According to HSE06 (relaxed in HSE06), a single H trapped at an O vacancy in amorphous In–Si–O with an In:Si cation ratio of 14:1 (averaged across sites, E_F at the CBM, relative to half the O2 and half the H2 energies) (remark: a learned potential made the glass; not checked against measurements; some of its traps are shallow in r2SCAN, and may ionise in a larger cell; at some sites another trap is over 1 eV lower) has a formation energy (charge -1) of 4.85 eV.